Calculated properties

Crystal; System; Method; Remark; Result
amorphous In-Ga-O with In:Ga = 1:5; "Ga atom (neighbours O at 1.84, 1.87 and 1.87 Å; H at 1.62 Å; nearest metal Ga at 2.78 Å; 1.62 Å from the defect) at an O vacancy holding one H (charge +1; as H on metal; the missing O was bonded to 1 In and 2 Ga; nearest metals Ga at 1.9 Å, Ga at 2.1 Å, In at 2.2 Å, Ga at 3.6 Å and Ga at 3.6 Å)"; DFT (r2SCAN); "such values missed their lab check; a learned potential made the glass"; "quadrupole coupling C_Q of ⁷¹Ga -13.1 MHz; field-gradient asymmetry η 0.85"
amorphous Ga-Zn-O with Ga:Zn = 2:1; Ga atom (bonded to 4 O at 1.80 to 1.93 Å), pristine, quenched model 7; r²SCAN with semicore states; "such values missed their lab check; a learned potential made the glass"; quadrupole coupling C_Q of ⁷¹Ga -19.0 MHz